Computed values

C15 ScAl2 [Fd-3m], neutral Al-on-Sc antisite, 24-atom cell, Sc-rich by DFT-PBEsol => formation enthalpy 2.5 eV
CdZnSe2 [R3m, #160], neutral Zn-site vacancy (V(Zn)), 28-atom supercell, elemental reference states by DFT-r2SCAN => formation enthalpy 3.7 eV
ZrMoN2 [P-6m2], neutral N vacancy (next to 3 Mo and 2 Zr), 32-atom cell, from the pure elements by DFT-PBEsol => formation enthalpy 1.8 eV
inverse spinel magnesium gallium oxide [Imma, #74], neutral H at an interstitial site (H(i)), 28-atom supercell, elemental reference states by DFT-PBEsol => formation enthalpy 2.1 eV
Sn3Ge5 [P3m1, #156], neutral Sn-site vacancy (V(Sn)) (site 1 of 3), 32-atom supercell, Sn-rich conditions by PET-OMat-S+D3(BJ) (machine-learned potential) => formation enthalpy 1.9 eV
Hf4Al2CN [P-3m1, #164], neutral C-site vacancy (V(C)), 32-atom supercell, elemental reference states by DFT-PBE => formation enthalpy 3.1 eV
WMoSe4 [P-6m2], neutral W-on-Mo antisite, under +0.75% of biaxial strain in the (0001) plane, 24-atom cell, from the pure elements by PET-MAD-S 1.6+D3(BJ) (machine-learned potential) => formation enthalpy 0.4 eV
Hf4CN2 [I-4m2, #119], neutral N-site vacancy (V(N)) (site 1 of 2), 35-atom supercell, elemental reference states by DFT-PBE => formation enthalpy 3.0 eV
HfZrC2 [R-3m, #166], neutral C-site vacancy (V(C)), 28-atom supercell, elemental reference states by WC (remark: doubtful: it includes the strain energy of another functional's geometry) => formation enthalpy 1.4 eV
CsRbNi2Cl6 [P-6m2, #187], neutral Cl-site vacancy (V(Cl)) (site 2 of 2), 30-atom supercell, elemental reference states by DFT-PBEsol (remark: doubtful: it includes the strain energy of another functional's geometry) => formation enthalpy 2.3 eV
MgZnGeO4 [I2_12_12_1, #24], neutral Ge-site vacancy (V(Ge)), 28-atom supercell, elemental reference states by PET-OMat-S (machine-learned potential) => formation enthalpy 11.2 eV
Al4P2AsSb [P-42m, #111], neutral As-site vacancy (V(As)), 32-atom supercell, elemental reference states by PBE+D3(BJ) (remark: doubtful: it includes the strain energy of another functional's geometry) => formation enthalpy 3.4 eV
Ga3AlAs4 [P3m1, #156], neutral Al on the Ga site (Al(Ga)) (site 2 of 3), 32-atom supercell, elemental reference states by optB88-vdW (remark: doubtful: it includes the strain energy of another functional's geometry) => formation enthalpy -0.5 eV
In2Ga2P3Sb [Cmm2], neutral Ga-on-Sb antisite, 32-atom cell, from the pure elements by PET-OMat-S (machine-learned potential) => formation enthalpy 1.1 eV
InAl3N3As [P3m1, #156], neutral As-site vacancy (V(As)), +3% biaxial strain in the (0001) plane of the ordered structure, 32-atom supercell, referenced to the pure elements by PET-OMAD-S (machine-learned potential) => formation enthalpy 0.6 eV
L12 NbZn3 [Pm-3m, #221], neutral Nb-site vacancy (V(Nb)), 32-atom supercell, Zn-rich conditions by PET-MAD-S 1.6 (machine-learned potential) => formation enthalpy 1.3 eV